Calculated properties

w-AlN, Ru_Al center, charge +2, spin 1/2, about Cs symmetry, nucleus: Al with 4 N at 1.86 to 1.96 Å, 3.05 Å from the atom with the most spin, mean of 2 alike by HSE (remark: the isotropic part lacks core polarization) -> smallest-magnitude principal value of the ²⁷Al hyperfine tensor 3.04 MHz, intermediate-magnitude principal value of the ²⁷Al hyperfine tensor 3.32 MHz, aluminum-27 A-tensor principal value with the largest magnitude 6.41 MHz